DFT results

Cd3HgZnTe5 [Cm, monoclinic], point defect Sb_Cd (site 3 of 3), on 1 of 9 sublattice sites / GGA-PBE / theoretical widest gap in the density of states around EF 0.695 eV / theoretical highest occupied to lowest unoccupied eigenvalue gap 0.000 eV
CuAl2-type iron distannide, (101) facet, thickness t = 8.1 Å / GGA-PBEsol (remark: not the ground state) / net spin moment 0.59 μ_B/atom